Calculated properties

According to DFT-PBEsol, NaScBi₂O₆ in R3, #146 (remark: doubtful) has a hole effective mass (harmonic mean over directions) of 1.662 m_0.
According to GLLB-SC, CsBrF6 in R-3m (+1.5% uniaxial strain along [0001]) (remark: doubtful) has a hole effective mass (harmonic mean over directions) of 6.698 m_0.
At the SCAN level, AgAlTiSe4 in I-4 (on the lattice of AgAlSnSe4) shows a hole effective mass (harmonic mean over directions) of 1.175 m_0.
At the HLE16 level, Tl₃AgH₄ in Imm2, #44 (in the Cs₃AgH₄ lattice) shows a hole effective mass (harmonic mean over directions) of 0.917 m_0.
At the r²SCAN+rVV10 level, SnSi4O9 in C2 (at 4.5 GPa) shows a hole effective mass (harmonic mean over directions) of 2.505 m_0.
According to WC, Mg₃Zn₃S₂Se₄ in P3m1, #156 has a hole effective mass (harmonic mean over directions) of 0.423 m_0.
At the DFT-r2SCAN level, Hg₃Zn₂S₅ in I4̄m2, #119 (+1% axial strain in the [001] direction) shows a hole effective mass (harmonic mean over directions) of 0.197 m_0, an energy relative to the unstrained structure of 0.252 meV per atom and a uniaxial stress (tension positive) of 0.380 GPa.
According to vdW-DF-C09, Rb₆GaBAs₄ in C2, #5 (in the Cs₆GaBAs₄ lattice) has a hole effective mass (harmonic mean over directions) of 1.944 m_0.
At the DFT-r2SCAN level, InGa₃Al₂N₆ in R3, #146 (ε_biax = -3% in the (112̄0) plane, all other strains zero) shows a hole effective mass (harmonic mean over directions) of 0.653 m_0, an energy relative to the unstrained structure of 32.11 meV per atom and a mean biaxial stress (tension positive) of -15.19 GPa.
At the DFT (LDA) level, C₁₂H₄Cl₄S₄ in P2₁/c, #14 (remark: doubtful) shows a hole effective mass (harmonic mean over directions) of 5.771 m_0.
At the r²SCAN+D4 level, CaZnAsI in R3̄m, #166 (+3.6% [11̄00]/[0001] shear strain) shows a hole effective mass (harmonic mean over directions) of 0.319 m_0.
At the DFT-r2SCAN level, HfGeN2O in Cc (-1% biaxial strain in the (001) plane) shows a hole effective mass (harmonic mean over directions) of 2.548 m_0, an energy relative to the unstrained structure of 2.060 meV per atom and a mean biaxial stress (tension positive) of -1.713 GPa.
At the SCAN level, C₈H₆I₄ in P1̄, #2 (at a pressure of 6 GPa) shows a hole effective mass (harmonic mean over directions) of 0.779 m_0.
At the DFT-r2SCAN level, Na₂LaYS₄ in P2/m, #10 (remark: doubtful) shows a hole effective mass (harmonic mean over directions) of 1.354 m_0.
According to r²SCAN+D4, C₈H₈N₂O₂ in C2/c, #15 (at a pressure of 3 GPa) (remark: doubtful) has a hole effective mass (harmonic mean over directions) of 2.453 m_0.
According to WC, Mg₄PbSiO₈ in P3m1, #156 has a hole effective mass (harmonic mean over directions) of 3.522 m_0.
At the DFT-PBEsol level, TlNO₂ in P3₁21, #152 ((0001)-plane biaxial strain: +2.4%) (remark: doubtful) shows a hole effective mass (harmonic mean over directions) of 1.462 m_0.
At the DFT-r2SCAN level, SrBiCuS₂Se in Cmcm, #63 (in the SrYCuS₂Se lattice) (remark: doubtful) shows a hole effective mass (harmonic mean over directions) of 1.142 m_0.
At the HSE06+D3 level, SOCl₂ in P2₁/c, #14 (at a pressure of 4 GPa) (remark: doubtful) shows a hole effective mass (harmonic mean over directions) of 3.476 m_0.
At the DFT-r2SCAN level, Ba₂SrLu₄O₉ in R32, #155 shows a hole effective mass (harmonic mean over directions) of 1.044 m_0.
According to TPSS, ZrGe₂O₆ in P3̄1m, #162 (remark: doubtful) has a hole effective mass (harmonic mean over directions) of 1.949 m_0.
According to DFT (LDA), Sn₂As₂Te₅ in P3̄m1, #164 (remark: doubtful: the gap is so narrow that the bands may be inverted) has a hole effective mass (harmonic mean over directions) of 0.055 m_0.
At the DFT-r2SCAN level, SrTa₂Nb₂O₁₁ in Cm, #8 (remark: doubtful) shows a hole effective mass (harmonic mean over directions) of 4.476 m_0.
According to WC, TiSSe in I212121 (+2% uniaxial strain along [010], other dimensions held) has a hole effective mass (harmonic mean over directions) of 0.797 m_0.